RPBE run on a single Zr adatom at a B step (with a triangular microfacet) of Al(111) (remark: the adatom is metastable, as it's lower once it enters or rearranges the surface) finished: step-foot site energy referenced to the terrace = -1.072 eV
DFT-PBEsol run on Sb monomer at an A step (square microfacet) on Cu(111) finished: step-foot site energy referenced to the terrace = -0.963 eV
DFT-PBEsol run on isolated Zr(ads) at step B (triangular microfacet) of Hf(0001) finished: step-foot site energy referenced to the terrace = -1.197 eV
DFT-PBEsol run on a single Ta adatom at a close-packed step of Pt(100) (remark: the adatom is metastable, as it's lower once it enters or rearranges the surface) finished: step-foot site energy referenced to the terrace = -0.488 eV